MgO in Fm-3m, Cr on Mg's site, charge +1, 3 unpaired electrons, no free-carrier scattering
functional: r²SCAN + T-matrix and Boltzmann transport
remark: this method missed its lab check on dopants that give free carriers; the defect's scattering is probably a little low; leaves out scattering by the defect's spin or reorientation
kL (300 K, defect conc. 1e17 cm⁻³): 53.8 W/(m K)
lattice thermal conductivity at 300 K for a defect concentration of 1 × 10¹⁸ cm⁻³: 53.7 W/(m K)
kL (300 K, defect conc. 1e19 cm⁻³): 53.2 W/(m K)
κ_latt(300 K) at a defect concentration of 1×10²⁰ cm⁻³: 48.8 W/(m K)
κ_lat(300 K) at a defect concentration of 1×10²¹ cm⁻³: 32.5 W/(m K)

ZnInGaO4 in R3m, Na on Ga's site, ordered model, charge -2, no free-carrier scattering, 1e20 defects/cm³, averaged over directions
functional: r²SCAN + T-matrix and Boltzmann transport
remark: this method missed its lab check on dopants that give free carriers; the real, disordered material conducts heat much less well
lattice thermal conductivity κL at 300 K in the mass-only approximation for defect scattering: 24.2 W/(m K)

zinc-blende AlP in F-43m, As on Al's site, neutral, 1e20 defects/cm³
functional: PBEsol (partly with r²SCAN force constants) + T-matrix and Boltzmann transport
remark: the same calculation in r2SCAN missed its lab check; from a small supercell, whose images affect the defect strongly
LTC at 300 K with a 20 nm boundary MFP: 8.86 W/(m K)
LTC at 300 K with a 100 nm boundary MFP: 15.7 W/(m K)
LTC at 300 K with a 1000 nm boundary MFP: 23.3 W/(m K)

wurtzite aluminium nitride in P6_3mc, #186, Ag incorporated on the Al sublattice, defects of charge -2, no scattering by free electrons or holes, mean over crystal directions
functional: r²SCAN + T-matrix and Boltzmann transport
remark: this method missed its lab check on dopants that give free carriers; the defect's scattering is probably a little low
kL (300 K, defect conc. 1e17 cm⁻³): 342 W/(m K)
lattice thermal conductivity at 300 K for a defect concentration of 1 × 10¹⁸ cm⁻³: 326 W/(m K)
kL (300 K, defect conc. 1e19 cm⁻³): 262 W/(m K)
κ_latt(300 K) at a defect concentration of 1×10²⁰ cm⁻³: 118 W/(m K)
κ_lat(300 K) at a defect concentration of 1×10²¹ cm⁻³: 31.7 W/(m K)

β-trisilicon tetranitride in P6_3/m, #176, Be incorporated on the Si sublattice, q = -2, defect density 1×10²⁰ cm⁻³, without phonon-carrier scattering, orientational average
functional: HSE06 (partly with r²SCAN force constants) + T-matrix and Boltzmann transport
remark: the same calculation in r2SCAN missed its lab check on dopants that give free carriers; the defect's scattering is probably a little low; the change in the bonds probably reaches beyond the atoms calculated; this method makes the pure crystal's conductivity far too high
LTC at 300 K with the defect modelled solely by changes in interatomic force constants: 145 W/(m K)

3C-carborundum in F-43m, #216, vanadium incorporated on the C sublattice, 1E20 defects/cm3 of charge +3, V shifted off its lattice site (interstitial-like, adjacent vacancy), phonon scattering by carriers not included
functional: r²SCAN + T-matrix and Boltzmann transport
remark: this method missed its lab check on dopants that give free carriers; the defect's scattering is probably a little low; may not be converged in the phonon mesh
LTC at 300 K with the defect modelled solely by changes in interatomic force constants: 192 W/(m K)

alpha-aluminum(III) oxide, Li incorporated on the Al sublattice, defects of charge -2, no scattering by free electrons or holes, mean over crystal directions
functional: HSE06 (partly with r²SCAN force constants) + T-matrix and Boltzmann transport
remark: the same calculation in r2SCAN missed its lab check on dopants that give free carriers; the defect's scattering is probably a little low
kL (300 K, defect conc. 1e17 cm⁻³): 37.3 W/(m K)
lattice thermal conductivity at 300 K for a defect concentration of 1 × 10¹⁸ cm⁻³: 37.3 W/(m K)
kL (300 K, defect conc. 1e19 cm⁻³): 36.8 W/(m K)
κ_latt(300 K) at a defect concentration of 1×10²⁰ cm⁻³: 33.4 W/(m K)
κ_lat(300 K) at a defect concentration of 1×10²¹ cm⁻³: 22.7 W/(m K)

cubic gallium(III) antimonide, Mg incorporated on the Ga sublattice, q = -1, n_def = 1 × 10²⁰ cm⁻³, no scattering by free carriers
functional: r²SCAN + T-matrix and Boltzmann transport
remark: this method missed its lab check on dopants that give free carriers; the defect's scattering is probably a little low
LTC at 300 K with the defect modelled solely by changes in interatomic force constants: 22.1 W/(m K)

bixbyite In2O3 in Ia-3, interstitial B, charge +3, no free-carrier scattering
functional: r²SCAN + T-matrix and Boltzmann transport
remark: this method missed its lab check on dopants that give free carriers; the defect's scattering is probably a little low; rough, as it's largely extrapolated to long waves
κ_lat(300 K) at a defect concentration of 1×10²¹ cm⁻³: 5.09 W/(m K)

zinc-blende AlAs in F-43m, H on As's site, neutral, H relaxed off the site, like an interstitial beside a vacancy, 1e20 defects/cm³
functional: HSE06 (partly with r²SCAN force constants) + T-matrix and Boltzmann transport
remark: the same calculation in r2SCAN missed its lab check
lattice thermal conductivity κL at 300 K in the mass-only approximation for defect scattering: 55.6 W/(m K)
LTC at 300 K with the defect modelled solely by changes in interatomic force constants: 24.8 W/(m K)

zinc-blende GeSi in F-43m, interstitial F, ordered model, charge -1, no free-carrier scattering, 1e20 defects/cm³
functional: HSE06 (partly with r²SCAN force constants) + T-matrix and Boltzmann transport
remark: the same calculation in r2SCAN missed its lab check on dopants that give free carriers; the real, disordered material conducts heat much less well
phonon thermal conductivity at 300 K including only the defect's force-constant perturbation and not its mass: 96.3 W/(m K)

zinc-blende gallium monoarsenide in F-43m, #216, La incorporated on the Ga sublattice, neutral charge state, relaxed off-site La, defect density 1e20 cm^-3
functional: PBEsol (partly with r²SCAN force constants) + T-matrix and Boltzmann transport
remark: the same calculation in r2SCAN missed its lab check; from a small supercell, whose images affect the defect strongly
lattice thermal conductivity κL at 300 K in the mass-only approximation for defect scattering: 27.4 W/(m K)
LTC at 300 K with the defect modelled solely by changes in interatomic force constants: 16.6 W/(m K)

diamond (carbon), vanadium on a lattice site, defect density 1e20 cm-3, -1 charge state, 2 unpaired spins, electron-phonon scattering not included
functional: PBEsol (partly with r²SCAN force constants) + T-matrix and Boltzmann transport
remark: the same calculation in r2SCAN missed its lab check on dopants that give free carriers; leaves out scattering by the defect's spin or reorientation; from a small supercell, whose images affect the defect strongly
lattice thermal conductivity κL at 300 K in the mass-only approximation for defect scattering: 715 W/(m K)
LTC at 300 K with the defect modelled solely by changes in interatomic force constants: 686 W/(m K)

c-elemental silicon, Ag on a lattice site, q = +1, without phonon-carrier scattering
functional: r²SCAN + T-matrix and Boltzmann transport
remark: this method missed its lab check on dopants that give free carriers; may not be converged in the phonon mesh; rough, as it's largely extrapolated to long waves; rough, as its electronic state depends on the k-points; sensitive to a small gap between the defect's levels
κ_lat(300 K) at a defect concentration of 1×10²¹ cm⁻³: 11.0 W/(m K)

cubic boron nitride, Zn incorporated on the B sublattice, q = -1, without phonon-carrier scattering
functional: PBEsol (partly with r²SCAN force constants) + T-matrix and Boltzmann transport
remark: the same calculation in r2SCAN missed its lab check on dopants that give free carriers; the defect's scattering is probably a little low
kL (300 K, defect conc. 1e17 cm⁻³): 864 W/(m K)
lattice thermal conductivity at 300 K for a defect concentration of 1 × 10¹⁸ cm⁻³: 832 W/(m K)
kL (300 K, defect conc. 1e19 cm⁻³): 689 W/(m K)
κ_latt(300 K) at a defect concentration of 1×10²⁰ cm⁻³: 358 W/(m K)
κ_lat(300 K) at a defect concentration of 1×10²¹ cm⁻³: 109 W/(m K)

hexagonal gallium mononitride, Si incorporated on the Ga sublattice, q = +1, defect density 1×10²⁰ cm⁻³, without phonon-carrier scattering, orientational average
functional: PBEsol (partly with r²SCAN force constants) + T-matrix and Boltzmann transport
remark: the same calculation in r2SCAN missed its lab check on dopants that give free carriers; the defect's scattering is probably a little low
LTC at 300 K with a 20 nm boundary MFP: 17.2 W/(m K)
LTC at 300 K with a 100 nm boundary MFP: 40.8 W/(m K)
LTC at 300 K with a 1000 nm boundary MFP: 86.5 W/(m K)

wurtzite zinc monoxide in P6_3mc, #186, C incorporated on the Zn sublattice, 1×10²⁰ cm⁻³ defects in the +2 charge state, C displaced from the lattice site on relaxation, without phonon–carrier scattering
functional: r²SCAN + T-matrix and Boltzmann transport
remark: this method missed its lab check on dopants that give free carriers; the defect's scattering is probably a little low; rough, as an atom is too loosely held to be harmonic
κ_lat perpendicular to c at 300 K: 14.3 W/(m K)
c-axis lattice thermal conductivity κL at 300 K: 19.2 W/(m K)

zinc-blende boron monoarsenide, F incorporated on the As sublattice, q = -1, spin 1/2, with off-center relaxation of F, phonon-electron scattering omitted
functional: HSE06 (partly with r²SCAN force constants) + T-matrix and Boltzmann transport
remark: the same calculation in r2SCAN missed its lab check on dopants that give free carriers; leaves out scattering by the defect's spin or reorientation
kL (300 K, defect conc. 1e17 cm⁻³): 1560 W/(m K)
lattice thermal conductivity at 300 K for a defect concentration of 1 × 10¹⁸ cm⁻³: 1180 W/(m K)
kL (300 K, defect conc. 1e19 cm⁻³): 416 W/(m K)
κ_latt(300 K) at a defect concentration of 1×10²⁰ cm⁻³: 110 W/(m K)

β-gallium sesquioxide in C2/m, #12, Zn incorporated on the Ga sublattice, orientational average, q = -1 defects at 1x10^20 cm^-3 on fourfold (tetrahedral) Ga sites, ignoring scattering from mobile carriers
functional: HSE06 (partly with r²SCAN force constants) + T-matrix and Boltzmann transport
remark: the same calculation in r2SCAN missed its lab check on dopants that give free carriers; the defect's scattering is probably a little low
LTC at 300 K with the defect modelled solely by changes in interatomic force constants: 15.4 W/(m K)

baddeleyite (zirconium(IV) oxide), Al incorporated on the Zr sublattice, q = -1, defect density 1×10²⁰ cm⁻³, without phonon-carrier scattering, orientational average
functional: HSE06 (partly with r²SCAN force constants) + T-matrix and Boltzmann transport
remark: the same calculation in r2SCAN missed its lab check on dopants that give free carriers; the host's anharmonic force constants fit less well than usual
lattice thermal conductivity κL at 300 K in the mass-only approximation for defect scattering: 10.8 W/(m K)

monoclinic hafnium(IV) oxide, P incorporated on the O sublattice, O_3c site, defect charge +5, P relaxed to an interstitial-like position next to the vacated site, n_def = 1×10²⁰ cm⁻³, without scattering by free carriers, averaged over x, y and z
functional: PBEsol (partly with r²SCAN force constants) + T-matrix and Boltzmann transport
remark: the same calculation in r2SCAN missed its lab check on dopants that give free carriers; the defect's scattering is probably a little low; the host's anharmonic force constants fit less well than usual
LTC at 300 K with a 20 nm boundary MFP: 3.95 W/(m K)
LTC at 300 K with a 100 nm boundary MFP: 5.59 W/(m K)
LTC at 300 K with a 1000 nm boundary MFP: 7.61 W/(m K)

diamond-cubic Ge in Fd-3m, Ca on Ge's site, charge -2, Ca relaxed off the site, like an interstitial beside a vacancy, no free-carrier scattering, 1e20 defects/cm³
functional: r²SCAN + T-matrix and Boltzmann transport
remark: this method missed its lab check on dopants that give free carriers
LTC at 300 K with a 20 nm boundary MFP: 5.41 W/(m K)
LTC at 300 K with a 100 nm boundary MFP: 8.81 W/(m K)
LTC at 300 K with a 1000 nm boundary MFP: 13.2 W/(m K)

zinc-blende gallium monophosphide in F-43m, #216, La incorporated on the Ga sublattice, charge state 0, 1×10²⁰ defects per cm³
functional: HSE06 (partly with r²SCAN force constants) + T-matrix and Boltzmann transport
remark: the same calculation in r2SCAN missed its lab check; from a small supercell, whose images affect the defect strongly
LTC at 300 K with a 20 nm boundary MFP: 6.21 W/(m K)
LTC at 300 K with a 100 nm boundary MFP: 12.4 W/(m K)
LTC at 300 K with a 1000 nm boundary MFP: 19.3 W/(m K)

ZB indium monophosphide, Mo incorporated on the In sublattice, defect density 1e20 cm-3, +1 charge state, 2 unpaired spins, electron-phonon scattering not included
functional: HSE06 (partly with r²SCAN force constants) + T-matrix and Boltzmann transport
remark: the same calculation in r2SCAN missed its lab check on dopants that give free carriers; leaves out scattering by the defect's spin or reorientation
lattice thermal conductivity κL at 300 K in the mass-only approximation for defect scattering: 65.2 W/(m K)